crystal	space group	system	functional	remark	result
amorphous Si2N2O with 1.7 NH2, 3.4 OH and 3.4 NH per nm²	-	reaction O-H* + AsH3 → O-AsH2* + H2, 1.18 nm² cell, gas at 10 Pa	transition-state theory on rev-vdW-DF2//r2SCAN+rVV10	this method missed its lab check on sticking probabilities; its edge-sharing tetrahedra may be unusually reactive; one patch of a glass that a learned potential made; the slab has a lower form; with estimated vibrations	log10 of the rate constant of the reaction from the adsorbed state in s⁻¹ (250 °C) -10.1
(O2)_i in a-InGaO (In:Ga = 2:1)	-	site: beside a void, form at q = 0: triplet O2, metal bonds: none on the first O, In at 2.62 Å on the second O	HSE06 (relaxed in HSE06)	a learned potential made the glass; not checked against measurements, and a related check on crystals missed; one site in one model; the glass itself moved as HSE06 relaxed it	effective correlation energy U -0.04 eV
hydrogenated amorphous silicon nitride (SiN:H) with 20% H (modelled as Si44N62H26)	-	reaction Si-H + H2 → Si-H + H2 of one molecule with one Si-H bond, at one 1.48 Å bond picked as typical, with the attacked Si bonded to 1 H and 3 N, and the leaving H to 1 Si	transition-state theory on r2SCAN+rVV10	not checked against measurements; the glass is a bond-switching model; other bonds change too; no tunnelling or back reaction	log10 of the prefactor in s⁻¹ (including the zero-point term, 900 °C) 11.8
Co1 Ge2 Lu1	#63	r2SCAN-relaxed structure, a < c < b	LAK	-	product ρλ of resistivity and mean free path (constant mean free path, along a) 11.4 ×10⁻¹⁶ Ω m²; product ρλ of resistivity and mean free path (constant mean free path, along b) 39.0 ×10⁻¹⁶ Ω m²; product ρλ of resistivity and mean free path (constant mean free path, along c) 8.85 ×10⁻¹⁶ Ω m²; product ρλ of resistivity and mean free path (constant mean free path, from the conductivity's mean over directions) 13.2 ×10⁻¹⁶ Ω m²
a-In–Ga–Zn–O with cation ratio In:Ga:Zn = 2:1:1	-	O atom (neighbours Ga at 1.81 Å (which has 4 O), Zn at 1.93 Å (4 O), Zn at 1.98 Å (4 O)), defect-free, melt-quenched sample 3, broadened by 1 eV, energy scale aligned to the experimental peak of ZnO	r2SCAN with half a core hole	such values missed their lab check; a learned potential made the glass	onset of the O K-edge absorption (where the cross-section reaches 0.25 Mb) 532.29 eV; centroid of the O K-edge absorption (over 528 to 548 eV) 538.83 eV; peak energy of the O K-edge absorption (1st of 4 peaks) 536.1 eV; peak energy of the O K-edge absorption (2nd of 4 peaks) 538.1 eV; peak energy of the O K-edge absorption (3rd of 4 peaks) 540.4 eV; peak energy of the O K-edge absorption (4th of 4 peaks) 546.8 eV
Ga1 Sb1	#216	(110) APB with an in-plane rigid-body translation, rigidly shifted along the boundary plane from the ideal structure, periodicity 30 Å	r2SCAN	not checked against measurements; a shift away from the gap comes only from the repetition	calculated band gap narrowing 0.092 eV; valence band edge relative to the perfect crystal's 0.128 eV; conduction band edge relative to the perfect crystal's 0.037 eV
non-crystalline HfO2 with 6.7 surface OH groups per square nanometer	-	reaction O-H* + HfCp(NMe2)3 → O-Hf(C5H5)(NMe2)2* + HNMe2 (HfCp(NMe2)3 = (cyclopentadienyl)tris(dimethylamido)hafnium) at a full inhibitor layer of butyltrihydroxysilane (bound by Si(nBu)(OH)3 + OH* → SiC4H11O3* + H2O; 4.2 per nm²), at a gas pressure of 10 Pa, in a 1.19 nm² simulation cell	transition-state theory on HSE06-D3(BJ)//r2SCAN+rVV10	not checked against measurements; from a constrained structure, not a true saddle; one patch of a glass that a learned potential made; the reference layer relaxed to a lower form; with estimated vibrations	log10 of the rate constant of the reaction from the adsorbed state in s⁻¹ (250 °C) -60.4
alpha-quartz SiO2	#154	phosphorus at the silicon position complexed with tin at the silicon position, charge +1, C1 symmetry, atom: the defect's P, with 4 O as neighbours	PBEsol at r2SCAN's lattice	-	single-atom (Einstein) wavenumber (stiffest axis, with all other atoms held) 757 cm-1